Simulation summary

DFT (r2SCAN) predicts that the (102) facet of chalcopyrite-type CuPN₂ has a vacuum work function of 5.50 eV.
DFT (r2SCAN) predicts that TiNbN₂ (space group R3̄m) has a ΔHf of -1.55 eV per atom.
r2SCAN, with independent particles gives Bi2Nb8O7 (space group I4/mmm) a k (film, λ = 193 nm) of 1.81, a film refractive index at 193 nm of 1.54 and a thickness for OD 3 at 193 nm of 60 nm.
Boltzmann equation in r2SCAN+rVV10 predicts that ScInSe₂ (space group R3̄m) (temperature: 300) has a mean phonon Γ/ω at 300 K (r2SCAN BTE) of 18.50 %.
the Wannier-Mott model (on r2SCAN's masses and permittivity) gives AlSeBr (space group R3m) an excitonic binding energy EB from the Mott–Wannier model of 0.143 eV and a Wannier-Mott exciton radius of 11.9 angstrom.
isotropic Eliashberg theory in r2SCAN predicts that Sc3GaN (space group Pm-3m) has an isotropic Migdal–Eliashberg critical temperature of 0.0 K.
r2SCANh predicts that Zn₁₀Si₉As₁₂P₄Te₄ (space group I4̄) has a ΔHf of -0.32 eV per atom.
r2SCAN with independent particles and HSE06's gap, at long wavelengths gives Zn₂TaN₃ (space group Imm2) (gap: HSE06, wavelength: 589, thickness: 500) a static refractive index in the independent-particle approximation of 2.47 and a static birefringence Δn (IPA) of 0.119.